Calculated properties

compound & space group & theory & result \\
\hline
tetragonal Y$_{2}$Rh$_{2}$Au & P4/mbm & r²SCAN & interband ε2 (0.5 eV) 29; interband ε2 (0.75 eV) 23; interband ε2 (1 eV) 26; interband ε2 (1.25 eV) 28; interband ε2 (1.5 eV) 27; interband ε2 (2 eV) 26 \\
tetragonal ordered LaIn$_{0.2}$Ga$_{0.8}$ & P4/mmm & r²SCAN & interband ε2 (3 eV) 10; interband ε2 (5 eV) 6.7 \\
orthorhombic Sc$_{3}$Ag$_{4}$Zn$_{4}$ & Immm & r²SCAN & interband ε2 (3 eV) 8.6; interband ε2 (5 eV) 6.3 \\
orthorhombic GdSi & Pnma & r²SCAN & interband ε2 (0.5 eV) 48; interband ε2 (0.75 eV) 26; interband ε2 (1 eV) 21; interband ε2 (1.25 eV) 17; interband ε2 (1.5 eV) 17; interband ε2 (2 eV) 14 \\